r²SCAN on HSE06 geometries gives Zr on Si's site next to interstitial H in α-quartz SiO2 (space group P3221) (charge 0, spin 1/2, about C1 symmetry, nucleus: H with 1 O at 0.98 Å, part of the defect, 2.86 Å from the atom with the most spin) (remark: this charge is never the stable one) a ¹H Fermi contact coupling of 66.0 MHz, an electron–nuclear dipolar coupling A$_{dip}$ of ¹H (A∥ = A$_{iso}$ + 2A_dip) of 2.09 MHz and a net spin within the atom's Voronoi cell of 0.026 electrons.

r²SCAN on HSE06 geometries gives the $\mathrm{V_{N}}$–$\mathrm{H_{i}}$ center in sinoite (Si$_2$N$_2$O) (charge -1, spin 1/2, about C1 symmetry, nucleus: H with 1 Si at 1.54 Å, part of the defect, 1.54 Å from the atom with the most spin) (remark: this charge is never the stable one) a ¹H Fermi contact coupling of 99.1 MHz, an electron–nuclear dipolar coupling A$_{dip}$ of ¹H (A∥ = A$_{iso}$ + 2A_dip) of -4.40 MHz and a net spin within the atom's Voronoi cell of 0.120 electrons.

r²SCAN on HSE06 geometries gives the $\mathrm{H_{i}}$–$\mathrm{O_{i}}$ center in Si-I (charge 0, spin 1/2, about Cs symmetry, nucleus: H with 2 Si at 1.56 to 1.72 Å, part of the defect, 1.72 Å from the atom with the most spin) (remark: this charge is never the stable one; probably depends on the cell's size) a ¹H Fermi contact coupling of -31.7 MHz, an electron–nuclear dipolar coupling A$_{dip}$ of ¹H (A∥ = A$_{iso}$ + 2A_dip) of 8.72 MHz and a net spin within the atom's Voronoi cell of 0.059 electrons.

PBEsol on HSE06 geometries predicts that Si on N's site next to interstitial H in beta-Si3N4 (space group P63/m) (charge +1, spin 1/2, on the N site with 3 Si at a mean 1.74 Å, about Cs symmetry, nucleus: H with 1 Si at 1.47 Å, part of the defect, 1.47 Å from the atom with the most spin) (remark: this charge is never the stable one) has a ¹H Fermi contact coupling of -12.3 MHz, an electron–nuclear dipolar coupling A$_{dip}$ of ¹H (A∥ = A$_{iso}$ + 2A_dip) of 3.49 MHz and a net spin within the atom's Voronoi cell of 0.003 electrons.

PBEsol on HSE06 geometries gives the $\mathrm{F_{O}}$–$\mathrm{H_{i}}$ center in baddeleyite-type HfO$_2$ (charge -1, spin 1/2, on the O site with 3 Hf at a mean 2.08 Å, about C1 symmetry, nucleus: H with 2 Hf at 2.00 to 2.05 Å, 1 F at 2.14 Å and 3 O at 2.20 to 2.25 Å, part of the defect, 3.11 Å from the atom with the most spin) (remark: this charge is never the stable one) a ¹H Fermi contact coupling of -0.32 MHz, an electron–nuclear dipolar coupling A$_{dip}$ of ¹H (A∥ = A$_{iso}$ + 2A_dip) of 0.78 MHz and a net spin within the atom's Voronoi cell of 0.001 electrons.